DFT results

At the r²SCAN + T-matrix and Boltzmann transport level, P on B's site in BN (space group F-43m) (charge +1, 1 unpaired electron, no free-carrier scattering, 1e20 defects/cm³) (remark: this method missed its lab check on dopants that give free carriers; the defect's scattering is probably a little low; leaves out scattering by the defect's spin or reorientation) shows a drop in κ_lat at T = 300 K of 44 % and an increase in thermal resistivity at 300 K of 0.98 m K/kW. At the r²SCAN + T-matrix and Boltzmann transport level, a Li substitutional on Si in 4H-SiC (4H, Si(k) site, neutral charge state, 3 unpaired electrons, defect concentration 1×10²⁰ cm⁻³, directionally averaged) (remark: this method missed its lab check; leaves out scattering by the defect's spin or reorientation; the change in the bonds probably reaches beyond the atoms calculated) shows a drop in κ_lat at T = 300 K of 56 % and an increase in thermal resistivity at 300 K of 2.9 m K/kW. At the HSE06 (partly with r²SCAN force constants) + T-matrix and Boltzmann transport level, Cl on P's site in zinc-blende AlP (space group F-43m) (charge +2, no free-carrier scattering, 1e20 defects/cm³) (remark: the same calculation in r2SCAN missed its lab check on dopants that give free carriers; the defect's scattering is probably a little low) shows a drop in κ_lat at T = 300 K of 52 % and an increase in thermal resistivity at 300 K of 10 m K/kW. According to HSE06 (partly with r²SCAN force constants) + T-matrix and Boltzmann transport, a Ga substitutional in Ge (defects of charge -1 at 1 × 10²⁰ cm⁻³, no scattering by free electrons or holes) (remark: the same calculation in r2SCAN missed its lab check on dopants that give free carriers) has a drop in κ_lat at T = 300 K of 6.6 % and an increase in thermal resistivity at 300 K of 1.1 m K/kW. At the PBEsol (partly with r²SCAN force constants) + T-matrix and Boltzmann transport level, interstitial Si in zincblende BP (space group F-43m) (defects of charge +2 at 1 × 10²⁰ cm⁻³, no scattering by free electrons or holes) (remark: the same calculation in r2SCAN missed its lab check on dopants that give free carriers; from a small supercell, whose images affect the defect strongly; the force constants are rough) shows a drop in κ_lat at T = 300 K of 61 % and an increase in thermal resistivity at 300 K of 3.1 m K/kW. According to r²SCAN + T-matrix and Boltzmann transport, a Zn substitutional on Mg in MgO (neutral charge state, defect density 1×10²⁰ cm⁻³) (remark: this method missed its lab check) has a drop in κ_lat at T = 300 K of 15 % and an increase in thermal resistivity at 300 K of 3.3 m K/kW. At the PBEsol (partly with r²SCAN force constants) + T-matrix and Boltzmann transport level, a Re substitutional in Si (defects of charge -1 at 1 × 10²⁰ cm⁻³, no scattering by free electrons or holes) (remark: the same calculation in r2SCAN missed its lab check on dopants that give free carriers; from a small supercell, whose images affect the defect strongly) shows a drop in κ_lat at T = 300 K of 63 % and an increase in thermal resistivity at 300 K of 13 m K/kW. At the PBEsol (partly with r²SCAN force constants) + T-matrix and Boltzmann transport level, a vanadium substitutional on Ga in GaP (neutral charge state, spin moment 2 μB, defect density 1×10²⁰ cm⁻³) (remark: the same calculation in r2SCAN missed its lab check; leaves out scattering by the defect's spin or reorientation; from a small supercell, whose images affect the defect strongly) shows a drop in κ_lat at T = 300 K of 41 % and an increase in thermal resistivity at 300 K of 7.2 m K/kW. At the PBEsol (partly with r²SCAN force constants) + T-matrix and Boltzmann transport level, a Ni substitutional on Al in AlN (neutral defect with 3 unpaired electrons, concentration 1 × 10²⁰ cm⁻³, directionally averaged) (remark: the same calculation in r2SCAN missed its lab check; leaves out scattering by the defect's spin or reorientation) shows a drop in κ_lat at T = 300 K of 48 % and an increase in thermal resistivity at 300 K of 2.9 m K/kW. According to HSE06 (partly with r²SCAN force constants) + T-matrix and Boltzmann transport, a Zr substitutional on Hf in m-HfO2 (direction-averaged, at a neutral defect density of 1e20 cm^-3) (remark: the same calculation in r2SCAN missed its lab check; the host's anharmonic force constants fit less well than usual) has a drop in κ_lat at T = 300 K of 3.3 % and an increase in thermal resistivity at 300 K of 2.6 m K/kW. According to PBEsol (partly with r²SCAN force constants) + T-matrix and Boltzmann transport, Gd on Ga's site in wurtzite GaN (space group P63mc) (neutral, 1e20 defects/cm³, averaged over directions) (remark: the same calculation in r2SCAN missed its lab check; from a small supercell, whose images affect the defect strongly) has a drop in κ_lat at T = 300 K of 59 % and an increase in thermal resistivity at 300 K of 6.3 m K/kW. According to PBEsol (partly with r²SCAN force constants) + T-matrix and Boltzmann transport, Nb on In's site in zinc-blende InP (space group F-43m) (neutral, 2 unpaired electrons, 1e20 defects/cm³) (remark: the same calculation in r2SCAN missed its lab check; leaves out scattering by the defect's spin or reorientation; from a small supercell, whose images affect the defect strongly) has a drop in κ_lat at T = 300 K of 42 % and an increase in thermal resistivity at 300 K of 14 m K/kW. At the HSE06 (partly with r²SCAN force constants) + T-matrix and Boltzmann transport level, interstitial Na in zincblende Ge0.5Si0.5 (space group F-43m) (modeled as ordered, q = +1 defects at 1E20/cm³, no phonon scattering by electrons or holes) (remark: the same calculation in r2SCAN missed its lab check on dopants that give free carriers; the real, disordered material conducts heat much less well) shows a drop in κ_lat at T = 300 K of 33 % and an increase in thermal resistivity at 300 K of 3.7 m K/kW. At the HSE06 (partly with r²SCAN force constants) + T-matrix and Boltzmann transport level, arsenic vacancies in AlAs (defects of charge +1 at 1 × 10²⁰ cm⁻³, no scattering by free electrons or holes) (remark: the same calculation in r2SCAN missed its lab check on dopants that give free carriers; the defect's scattering is probably a little low; a lower structure may have been missed; this charge state may not be the stable one; rough, as an atom is too loosely held to be harmonic) shows a drop in κ_lat at T = 300 K of 80 % and an increase in thermal resistivity at 300 K of 40 m K/kW. According to r²SCAN + T-matrix and Boltzmann transport, Rh on C's site in C (space group Fd-3m) (charge +1, no free-carrier scattering, 1e20 defects/cm³) (remark: this method missed its lab check on dopants that give free carriers) has a drop in κ_lat at T = 300 K of 77 % and an increase in thermal resistivity at 300 K of 1.4 m K/kW. At the PBEsol (partly with r²SCAN force constants) + T-matrix and Boltzmann transport level, interstitial H in zinc-blende GaAs (space group F-43m) (charge +1, no free-carrier scattering, 1e20 defects/cm³) (remark: the same calculation in r2SCAN missed its lab check on dopants that give free carriers; the defect's scattering is probably a little low; from a small supercell, whose images affect the defect strongly; rough, as an atom is too loosely held to be harmonic) shows a drop in κ_lat at T = 300 K of 43 % and an increase in thermal resistivity at 300 K of 21 m K/kW.